First-principles data

AlIn$_{3}$Ga$_{2}$Sb$_{6}$ in P1, triclinic by DFT (r2SCAN) → ΔE$_{f}$ -0.22 eV/atom
LiAg3O2 in Ibam by MACE-MPA-0 (machine-learned potential) → ΔE$_{f}$ -0.66 eV/atom
H$_{4}$NBr in P$\bar{4}$3m, cubic by DFT-PBEsol → ΔE$_{f}$ -0.65 eV/atom; vs lab value: H4NBr (solid, Pm-3m): formation enthalpy = -270.3 kJ/mol (298 K)
beta-InSe in P6$_{3}$/mmc, hexagonal, two-dimensional crystal, thickness 1 layer by PBE+D4+SOC (remark: doubtful: it includes the strain energy of another functional's geometry) → ΔE$_{f}$ -0.41 eV/atom
CSi3 in P3m1 by DFT-PBE (remark: doubtful: it includes the strain energy of another functional's geometry) → ΔE$_{f}$ 0.31 eV/atom
NbMoSe$_{4}$ in Pmma, orthorhombic, two-dimensional crystal, thickness 1 layer by PBE+D3(BJ) → ΔE$_{f}$ -0.63 eV/atom
InGaAl2N4 in Cm by PBE+D3(BJ) (remark: doubtful: it includes the strain energy of another functional's geometry) → ΔE$_{f}$ -0.82 eV/atom
SrSbSe2F in P4/nmm, sheet, 1 layer by PET-MAD-S 1.6+D3(BJ) (machine-learned potential) → ΔE$_{f}$ -1.88 eV/atom
IrPtGe$_{2}$ in Pmc2$_{1}$, orthorhombic by DFT-PBE → ΔE$_{f}$ -0.43 eV/atom
InGa$_{3}$Al$_{2}$N$_{6}$ in Cm, monoclinic by PBE+D3(BJ) (remark: doubtful: it includes the strain energy of another functional's geometry) → ΔE$_{f}$ -0.68 eV/atom
Pt$_{2}$PBr in R3m, rhombohedral by DFT-PBE (remark: doubtful: it includes the strain energy of another functional's geometry) → ΔE$_{f}$ -0.21 eV/atom
Hf2Zr2S3Se5 in P3m1 by DFT (LDA) → ΔE$_{f}$ -1.48 eV/atom